DFT results

Task: estimate the DFT-PBEsol result for LiCdGa in No. 62.
Answer: formation energy -0.2 eV per atom

Q: What does DFT-r2SCAN give for CaPbHgO4 in P2/m?
A: The formation energy is -1.5 eV per atom.

Q: What does DFT-PBEsol give for AuSb8 in No. 164?
A: The formation energy is 0.0 eV per atom.

Task: estimate the DFT-r2SCAN result for ScBe2B2C in No. 139.
Answer: formation energy -0.3 eV per atom

Q: What does r²SCAN+rVV10 give for SbIO6 in No. 146?
A: The formation energy is -0.7 eV per atom.

Task: estimate the HSE06+D3 result for Bi2TeSe2 in R3m.
Answer: formation energy -0.4 eV per atom
Measurements on Bi2TeSe2 (R-3m) find a formation enthalpy of -128 kJ/mol.

Task: estimate the DFT-r2SCAN result for Hf2WTc2Os in No. 123.
Answer: formation energy -0.5 eV per atom

Q: What does r²SCAN+rVV10 give for CaSnSiO5 in No. 15?
A: The formation energy is -2.8 eV per atom.

Q: What does HSE06+D3 give for Li3(NH2)2Br in Immm?
A: The formation energy is -0.8 eV per atom.

Task: estimate the DFT-r2SCAN result for LuRhF6 in No. 148.
Answer: formation energy -3.0 eV per atom

Task: estimate the DFT-r2SCAN result for κ-gallia.
Answer: formation energy -2.1 eV per atom
Experimentally, Ga2O3 (C2/m) has a formation enthalpy of -1079 kJ/mol, or -2.237 eV/atom.

Task: estimate the DFT-r2SCAN result for TiWOs in P4mm.
Answer: formation energy -0.4 eV per atom